First-principles data

With r2SCAN meta-GGA, we obtain for tetragonal Ta4Co8Ga3Al in I4/mmm, tetragonal a rigidity modulus of 110 GPa and a Young's modulus of 283 GPa.
Calculations on tetragonal AgAlTe2 in P-4m2, tetragonal with r2SCAN+rVV10 yield a formation energy of -0.37 eV atom⁻¹.
With r2SCAN meta-GGA, we obtain for monoclinic RbScAl4CTeSe5(100) in Cm, monoclinic (remark: may be polar) a surface formation energy of 0.58 J/m^2.
Calculations on trigonal Ca3Au2Se2 in P-3m1, trigonal with r2SCAN meta-GGA yield a mass density of 6.12 g/cm3, an energy above the convex hull of competing phases of 154 meV per atom and a cohesive energy of 4.09 eV atom⁻¹.
With r2SCAN meta-GGA, we obtain for YAuO2 in P63/mmc a formation energy of -2.44 eV atom⁻¹.
Calculations on trigonal TlSnSbO6 in P312, trigonal with r2SCAN meta-GGA yield a net magnetization of 0.00 μB/atom.
With r2SCAN meta-GGA, we obtain for orthorhombic LaCl3 in Cmcm, orthorhombic a mass density of 3.83 g/cm3, an energy above the convex hull of competing phases of 34 meV per atom and a cohesive energy of 4.72 eV atom⁻¹. In experiments on LaCl3 (P63/m), the density is 3842 kg/m³ (298 K) and the cohesive energy is 4.84 eV per atom (heats of formation).
With HSE06 hybrid DFT, we obtain for monoclinic Bi4Ga2O9 in P21/c, monoclinic a theoretical smallest direct gap of 3.83 eV and a theoretical Eg^SOC of 3.49 eV.